The band of the bend of OH bonded to Si (mixed with the motion of the slab's own bonds; one mode per cell) at the reacting site after the step O-SiMe3* + SiH2Cl2 → O-SiH2Cl* + SiMe3Cl (earlier: SiMe3(NMe2) binds at O-H and loses NMe2 as HNMe2) on α-cristobalite SiO2(101) with 4.9 single silanols per nm² (1.6 nm² cell) was studied in r2SCAN+rVV10 (remark: such values missed their lab check in r2SCAN+rVV10; the product may have lower forms; less sure, as it couples to atoms that were held), where its ω_harm equals 857 cm^-1.